Compound & Space group & Theory & Remark & Result \\
\hline
ordered Zr$_{0.5}$Ti$_{0.5}$N & P4/mmm & PBEsol & - & density of states within about 0.2 eV of the Fermi level 0.412 states/eV per atom; mean Fermi velocity 7.320 10⁵ m/s; shear modulus (Hill average) 176.7 GPa; Young's modulus (Hill average) 436.9 GPa; elastic constant C11 497.5 GPa; elastic constant C12 206.5 GPa \\
YAuS$_2$ & P3m1 & PBE & doubtful: so small a gap may close between the k-points & computed band gap 0.04 eV \\